rocksalt titanium nitride, V_N-mediated F_N diffusion, path: the lowest for long-range travel by r2SCAN (remark: a rival form or path lies close; not checked against measurements) => pressure derivative of the migration barrier, dE_m/dP 5.2 Å^3, dE_m/dε for in-plane biaxial strain, (001) plane (ε > 0 in tension, min. over orientations) -197 meV/%, highest slope of migration energy vs. tensile biaxial strain in the (001) plane among hop orientations -94 meV/%, min. dE_m/dε over orientations (uniaxial stress ∥ [100], tensile ε > 0) -109 meV/%, maximum strain derivative of the migration barrier over orientations, uniaxial stress along [100] (tensile strain positive) -24 meV/%
Nb [Im-3m], Ag migration by the vacancy mechanism, path: the lowest for long-range travel, on Nb's site, paired with a vacancy of Nb by r2SCAN (remark: a rival form or path lies close; the same calculation in PBEsol missed its lab check) => pressure derivative of the migration barrier, dE_m/dP 1.0 Å^3, dE_m/dε for in-plane biaxial strain, (110) plane (ε > 0 in tension, min. over orientations) -86 meV/%, highest slope of migration energy vs. tensile biaxial strain in the (110) plane among hop orientations 76 meV/%, dE_m/dε (uniaxial stress ∥ [100], tensile ε > 0) -3 meV/%
bixbyite indium(III) oxide, V_O-mediated C_O diffusion, path: the lowest for long-range travel, charge 0 by PBEsol (remark: depends on the cell's size; a rival form or path lies close; not checked against measurements) => pressure derivative of the migration barrier, dE_m/dP 1.6 Å^3, dE_m/dε for in-plane biaxial strain, (001) plane (ε > 0 in tension, min. over orientations) -172 meV/%, highest slope of migration energy vs. tensile biaxial strain in the (001) plane among hop orientations 95 meV/%, min. dE_m/dε over orientations (uniaxial stress ∥ [110], tensile ε > 0) -80 meV/%, maximum strain derivative of the migration barrier over orientations, uniaxial stress along [110] (tensile strain positive) 59 meV/%
hafnon (hafnium silicate), V_O-mediated F_O diffusion, path: the lowest for long-range travel, charge +1 by HSE06 (remark: a rival form or path lies close; not checked against measurements) => pressure derivative of the migration barrier, dE_m/dP 0.4 Å^3, slope of migration energy vs. tensile biaxial strain in the (001) plane -25 meV/%, min. dE_m/dε over orientations (uniaxial stress ∥ [100], tensile ε > 0) -25 meV/%, maximum strain derivative of the migration barrier over orientations, uniaxial stress along [100] (tensile strain positive) 2 meV/%